La/CdS(0001) stack
functional: r2SCAN
specific interface energy γ_i: -4.65 J/m^2

CaSn₀.₅Ti₀.₅O₃–K₀.₅Ag₀.₅Ta₀.₅Nb₀.₅O₃ heterointerface on LSAT(001)
functional: a dielectric-dependent hybrid + SOC
valence band offset ΔE_v (positive if lower in K₀.₅Ag₀.₅Ta₀.₅Nb₀.₅O₃): -0.969 eV
calculated E_g(CaSn₀.₅Ti₀.₅O₃): 5.378 eV
calculated E_g(K₀.₅Ag₀.₅Ta₀.₅Nb₀.₅O₃): 2.826 eV

Nb₂O₅(110)/Pd(111) interface
functional: r²SCAN+rVV10 with HSE06 band edges
barrier height Φ_Bn: 1.68 eV

Ag₂O₃(010) [Fdd2]/LaAlO₃(100) [Pm3̄m]
functional: r²SCAN+rVV10 with HSE06 band edges
valence band offset ΔE_v (positive if lower in LaAlO₃): -0.33 eV
conduction band offset ΔE_c (positive if lower in LaAlO₃): -3.50 eV

Ge in place of Si at the interface of NiSi(212) on Si(001), 1.69×10¹⁴ per cm²
functional: HSE06
remark: an idealized interface; the same calculation in r2SCAN failed its lab check
dopant-induced shift of the electron Schottky barrier: -0.01 eV

β-Al₀.₅In₀.₅GaO₃–β-Al₀.₇₅In₀.₂₅GaO₃ heterointerface on β-Al₀.₇₅In₀.₂₅GaO₃(001)
functional: a dielectric-dependent hybrid + SOC
remark: this method failed a lab check: barrier for holes
valence band offset ΔE_v (positive if lower in β-Al₀.₇₅In₀.₂₅GaO₃): 0.197 eV

InAs–In₀.₉₃₇₅Al₀.₀₆₂₅As₀.₄₃₇₅P₀.₅₆₂₅ heterointerface on InAs(001)
functional: HSE06 + SOC
conduction band offset ΔE_c (positive if lower in InAs): 0.334 eV
valence band offset ΔE_v (positive if lower in In₀.₉₃₇₅Al₀.₀₆₂₅As₀.₄₃₇₅P₀.₅₆₂₅): 0.148 eV
calculated E_g(InAs): 0.300 eV
calculated E_g(In₀.₉₃₇₅Al₀.₀₆₂₅As₀.₄₃₇₅P₀.₅₆₂₅): 0.781 eV

largely disordered LuZn in contact with Al₂O₃
functional: r2SCAN
remark: a learned potential made the glass; this method failed its lab check
effective gate work function φ_m,eff: 3.479 eV

largely disordered Al₃Ir in contact with HfO₂, with 2 O/nm² at the interface
functional: r2SCAN
remark: a learned potential made the glass
work function of the separated electrode: 4.422 eV
unrelaxed interfacial separation energy per unit area: 3.468 J/m^2

YH₂/ZnO(101̄0) stack
functional: r²SCAN with HSE06 band edges
remark: this method failed its lab check
barrier height Φ_Bn: -0.11 eV
barrier height Φ_Bp: 2.61 eV

BaSn₀.₅Ge₀.₅O₃–SrZr₀.₇₅Hf₀.₂₅O₃ heterointerface on BaSn₀.₅Ge₀.₅O₃(001)
functional: a dielectric-dependent hybrid + SOC
remark: this method failed a lab check: barrier for electrons
conduction band offset ΔE_c (positive if lower in BaSn₀.₅Ge₀.₅O₃): 3.631 eV

Sn(110) [I4₁/amd]/SrCaSi(001) [Pnma] stack
functional: r²SCAN+rVV10
closest atomic contact across the interface: 2.59 angstrom
interface dipole barrier: 2.07 eV

amorphous-SiO₂/mostly crystalline HfO₂ interface with an oxide layer of Nb and Ac in a 75:25 ratio
functional: r²SCAN with HSE06's opening
remark: a learned potential made the glass
calculated band gap E_g of the slab: 4.223 eV

YTe/InGaAs₂(001) stack
functional: r2SCAN
specific interface energy γ_i: -0.33 J/m^2

GaAs–AlGaAs (Al content 18.75%) heterointerface on Al₀.₁₈₇₅Ga₀.₈₁₂₅As(110)
functional: HSE06 + SOC
conduction band offset ΔE_c (positive if lower in GaAs): 0.124 eV
valence band offset ΔE_v (positive if lower in Al₀.₁₈₇₅Ga₀.₈₁₂₅As): 0.109 eV
calculated E_g(GaAs): 1.297 eV
calculated E_g(Al₀.₁₈₇₅Ga₀.₈₁₂₅As): 1.530 eV

ZnGa₂O₄(001)/Co(0001) interface
functional: r²SCAN+rVV10 with HSE06 band edges
barrier height Φ_Bn: 1.14 eV

HfC/β-Ga₂O₃(100) stack
functional: r2SCAN
specific interface energy γ_i: -1.49 J/m^2

monolayer MoSe2 on Bi(01-12)
functional: r²SCAN+rVV10
unrelaxed separation energy per unit area: 0.355 J/m^2
out-of-plane spacing between the 2D layer and the electrode: 3.387 angstrom
work function Φ of the contact: 4.095 eV
vacuum-level shift ΔE_vac upon sheet adsorption: 0.260 eV

BaSe₃(101) [P4̄2₁m]/Bi₂Se₃O₁₀(100) [C2/c] stack
functional: r²SCAN+rVV10
ideal work of separation: 0.46 J/m^2
closest atomic contact across the interface: 2.85 angstrom
interface dipole barrier: -0.19 eV

CaMoO₄(112)/In(101) interface
functional: r²SCAN+rVV10
vertical distance across the interface: 1.94 angstrom

WSeS/Mo₀.₇₅W₀.₂₅Te₂ vdW heterojunction
functional: r²SCAN+rVV10 with HSE06 band edges
conduction band offset ΔE_c (positive if lower in Mo₀.₇₅W₀.₂₅Te₂): -0.271 eV

SrS₂(001) [I4/mcm]/MnTe(101̄0) [P6₃/mmc] stack
functional: r²SCAN+rVV10
ideal work of separation: 1.01 J/m^2
closest atomic contact across the interface: 2.45 angstrom
interface dipole barrier: 0.03 eV

TaN-terminated ε-TaN-type TaN(112̄1)/Pb(001) interface
functional: r²SCAN+rVV10
ideal work of separation: 1.55 J/m^2
W_ad (capped at 2γ_metal): 0.93 J/m^2
wetting angle: 0 °
vertical distance across the interface: 2.38 angstrom

C2/c Ta2O5(100) on Fm-3m PbTe(111)
functional: r²SCAN+rVV10 with HSE06 band edges
valence band offset ΔE_v (positive if lower in PbTe): -4.15 eV

PdGa/AlGaN₂(101̄0) stack
functional: r2SCAN
specific interface energy γ_i: 1.78 J/m^2

Fe_i at the SiO₂/Si(110) interface (abrupt interface model), 1.59 × 10¹⁴ atoms per square centimeter
functional: HSE06
remark: a nearly equal site gives another shift; energies inside the insulator are largely the cost of charging the slab; an idealized interface; this method failed its lab check
energy of an interstitial in bulk Si relative to the main interface site: -0.11 eV
energy of an interstitial at the interface relative to the main interface site: 0.00 eV

AlInAs₂(100) [P4̄m2] [zincblende (110)]/InGaAs₂(100) [P4̄m2] [zincblende (110)]
functional: HSE06
remark: not checked against measurements
valence band offset ΔE_v (positive if lower in InGaAs₂): -0.24 eV
conduction band offset ΔE_c (positive if lower in InGaAs₂): 0.58 eV

HfS3 on GeH
functional: r²SCAN+rVV10 with HSE06 band edges
remark: unreliable, as it has next to no gap
conduction band offset ΔE_c (positive if lower in GeH): -1.467 eV

P-4m2 InGaP2(100) [zincblende (110)] on P21/m TiS3(001)
functional: r²SCAN+rVV10 with HSE06 band edges
valence band offset ΔE_v (positive if lower in TiS₃): 0.58 eV
conduction band offset ΔE_c (positive if lower in TiS₃): 1.27 eV

amorphous SiO2/largely crystalline HfO2 with an oxide layer of 50% B and 50% Sr
functional: r2SCAN
remark: a learned potential made the glass
threshold voltage shift: -0.779 V
added thickness: 2.302 angstrom
excess energy per cation over the crystalline oxide: -0.693 eV

MoSi₂(101) [I4/mmm]/La₂Zr₂O₇(110) [Fd3̄m] stack
functional: r²SCAN+rVV10
closest atomic contact across the interface: 1.69 angstrom
interface dipole barrier: 2.15 eV

Cmcm Nb2B3(010) on F-43m AlP(110)
functional: r²SCAN+rVV10
closest atomic contact across the interface: 2.44 angstrom
interface dipole barrier: -0.99 eV